Computed values

crystal & system & method & remark & Gibbs free energy increase at 25 °C between the two points that define the ωB97M-V barrier [kJ/mol] \\
\hline
Si–Si bond of the Si cluster SiH$_{2}$F–SiH$_{3}$ oxidized by aqueous H$_{2}$O$_{2}$ in the presence of F⁻ & 3 further explicit waters, etchant at 1 mol/L, its parts already together, multistep oxidation & B3LYP-D4/C-PCM & this method missed its lab check & 34.6 \\
aqueous cleavage of the Si-O bond of Si(OH)3-OPO(OH)2 (a cluster model of phosphosilicate glass) by OH⁻ with N(CH3)4⁺ & 3 further explicit waters, etchant at 1 mol/L, its parts already together, associative path & B3LYP-D4/C-PCM & this method missed its lab check & 74.5 \\
the aqueous cleavage of the Si-N bond of Si(NHSiH3)2(NH2)-NHSiH3 (a cluster model of silicon nitride) by water (helped by NH3) & 3 further explicit waters, etchant at 1 mol/L, associative path & B3LYP-D4/C-PCM & this method missed its lab check; ωB97M-V's Si-N barriers are far below those from measured etch rates & 81.1 \\
W-O bond breaking by HF(aq) in WO$_{3}$ modeled as a WO$_{2}$(OH)-OWO$_{2}$OH cluster & 1 further explicit water, etchant at 1 mol/L, a path on which the metal first binds the new group & B3LYP-D4/C-PCM & this method missed its lab check; the vibrations don't confirm a saddle; the metal has fewer neighbors than in many solids, so may react far more easily than its film; the metal may hold too few waters; ωB97M-V's barriers on metals are below measured ones; forms with a further bridge, which can be much lower, were left out & 50.0 \\
reaction of the SiGe model cluster SiH(GeH$_{3}$)(OH)-GeH$_{3}$ with HF$_{2}$⁻ and NH$_{4}$⁺ in water that breaks the Si–Ge bond & 3 further explicit waters, etchant at 1 mol/L, its parts already together, associative path & B3LYP-D4/C-PCM & this method missed its lab check; ωB97M-V's barriers for Ge and SiGe are far above those from measured etch rates & 63.0 \\
wet-etch step in which H$_{3}$PO$_{4}$(aq) and H$_{3}$O⁺(aq) together cleave the B-O bond of B(OH)F-OSi(OH)$_{3}$ (model cluster for borosilicate glass) & 3 further explicit waters, etchant at 1 mol/L, its parts already together, associative path & B3LYP-D4/C-PCM & this method missed its lab check & 35.4 \\
In-N bond breaking by HCl(aq) in InN modeled as an InF$_{2}$(H$_{2}$O)-NHIn(OH)$_{2}$(H$_{2}$O) cluster & 3 further explicit waters, etchant at 1 mol/L, its parts already together, a path on which the metal first binds the new group & B3LYP-D4/C-PCM & this method missed its lab check; the metal has fewer neighbors than in many solids, so may react far more easily than its film; the metal may hold too few waters; ωB97M-V's barriers on metals are below measured ones; forms with a further bridge, which can be much lower, were left out & 73.1 \\
the aqueous cleavage of the Si-O bond of Si(CH2Cl)(CH3)2-OSiH3 (a cluster model of a silylated oxide or low-k film) by HF with H3O⁺ & 3 further explicit waters, etchant at 1 mol/L, its parts already together, direct path with no adduct & B3LYP-D4/C-PCM & this method missed its lab check & 95.4 \\
H$_{3}$PO$_{4}$-mediated Si–N bond breaking with H$_{3}$O⁺ participation in the Si(NHSiH$_{3}$)$_{2}$(OH)-NHSiH$_{3}$ cluster model of SiN_x in aqueous media & 3 further explicit waters, etchant at 1 mol/L, its parts already together, associative path & B3LYP-D4/C-PCM & this method missed its lab check; ωB97M-V's Si-N barriers are far below those from measured etch rates & 44.5 \\
aqueous GaCl$_{2}$(H$_{2}$O)-OGa(OH)$_{2}$(H$_{2}$O) + OH⁻ reaction (Ga–O cleavage, Ga$_{2}$O$_{3}$ cluster model) & 3 further explicit waters, etchant at 1 mol/L, hydrolysis & B3LYP-D4/C-PCM & this method missed its lab check; the metal has fewer neighbors than in many solids, so may react far more easily than its film; the metal may hold too few waters; ωB97M-V's barriers on metals are below measured ones; forms with a further bridge, which can be much lower, were left out & 33.2 \\
Ge-Ge bond rupture of GeH-Ge under attack by HF$_{2}$⁻ in aqueous solution, at a corner of a ten-atom cage of germanium with H caps, as on a (111) face (cluster model) & 3 further explicit waters, etchant at 1 mol/L, direct path with no adduct & B3LYP-D4/C-PCM & this method missed its lab check; rough, as its top isn't a saddle; ωB97M-V's barriers for Ge and SiGe are far above those from measured etch rates & 165.6 \\
the aqueous cleavage of the Ti-O bond of Ti(OH)2F-OTi(OH)3 (a cluster model of TiO2) by H3PO4 & 3 further explicit waters, etchant at 1 mol/L, a path on which the metal first binds the new group & B3LYP-D4/C-PCM & this method missed its lab check; the vibrations don't confirm a saddle; the metal has fewer neighbors than in many solids, so may react far more easily than its film; the metal may hold too few waters; ωB97M-V's barriers on metals are below measured ones; forms with a further bridge, which can be much lower, were left out & 45.5 \\
aqueous W-O scission with F⁻ as the etching species (WO$_{2}$(OH)-OWO$_{2}$OH cluster for WO$_{3}$) & 1 further explicit water, etchant at 1 mol/L, a path on which the metal first binds the new group & B3LYP-D4/C-PCM & this method missed its lab check; rough, as its top isn't a saddle; the metal has fewer neighbors than in many solids, so may react far more easily than its film; the metal may hold too few waters; with so few waters the barrier may be far off; ωB97M-V's barriers on metals are below measured ones; forms with a further bridge, which can be much lower, were left out & 30.0 \\
the aqueous cleavage of the In-N bond of InF2(H2O)-NHIn(OH)2(H2O) (a cluster model of InN) by HF & 3 further explicit waters, etchant at 1 mol/L, a path on which the metal first binds the new group & B3LYP-D4/C-PCM & this method missed its lab check; the metal has fewer neighbors than in many solids, so may react far more easily than its film; the metal may hold too few waters; ωB97M-V's barriers on metals are below measured ones; forms with a further bridge, which can be much lower, were left out & 75.0 \\
the aqueous cleavage of the Ti-N bond of Ti(NH2)3-NHTi(NH2)3 (a cluster model of a nitrogen-rich nitride of Ti) by HF with H3O⁺ & 3 further explicit waters, etchant at 1 mol/L, its parts already together, a path on which the metal first binds the new group & B3LYP-D4/C-PCM & this method missed its lab check; the metal has fewer neighbors than in many solids, so may react far more easily than its film; the metal may hold too few waters; ωB97M-V's barriers on metals are below measured ones; forms with a further bridge, which can be much lower, were left out & 34.9 \\
Si–O bond scission by H$_{3}$PO$_{4}$(aq) at SiF$_{2}$-O in the SiF$_{2}$O(SiH$_{2}$O) ring model of strained SiO$_{2}$ & 3 further explicit waters, etchant at 1 mol/L, associative path & B3LYP-D4/C-PCM & this method missed its lab check & 51.1 \\